Computed values

Within MS0, Ru3AgNi2Pt2 (space group I4mm, No. 107) (at the lattice parameters of Pt2Ni2CuRu3) is found to have a density of states within about 0.2 eV of the Fermi energy of 1.242 states/eV per atom.
Al4IrCaSi2 (space group P4/mmm, No. 123) (applied [100]–[001] shear of +1.2%) was studied in HSE06, where its density of states within about 0.2 eV of the Fermi energy equals 0.140 states/eV per atom.
RuRbS2 (space group C2/c, No. 15) (under 6 GPa) was studied in LAK (remark: doubtful: the average over energy may be far from the value at the Fermi level itself, and can even change the other way), where its density of states within about 0.2 eV of the Fermi energy equals 0.598 states/eV per atom.
Ni2CeP2 (space group I4/mmm, No. 139) was studied in r2SCAN (remark: doubtful: the average over energy may be far from the value at the Fermi level itself, and can even change the other way), where its density of states within about 0.2 eV of the Fermi energy equals 0.915 states/eV per atom.
Within HSE06, Sn2Ta (space group P6222, No. 180) is found to have a density of states within about 0.2 eV of the Fermi energy of 0.408 states/eV per atom and an E − E(Fddd) of 120.1 meV atom⁻¹.
MoWNbTa (space group F-43m, No. 216) was studied in MS1, where its density of states within about 0.2 eV of the Fermi energy equals 0.595 states/eV per atom and its mean carrier speed at the Fermi energy equals 7.915 10⁵ m/s.
Within optB86b-vdW, Co5Y2P2 (space group P4/mmm, No. 123) is found to have a density of states within about 0.2 eV of the Fermi energy of 0.613 states/eV per atom, a near-E_F spin polarization of -25.94 % and a maximum local spin moment of 0.425 μ_B.
Within SOGGA, V4Mo3Ru2 (space group P-3m1) (at 4 GPa) is found to have a density of states within about 0.2 eV of the Fermi energy of 0.682 states/eV per atom.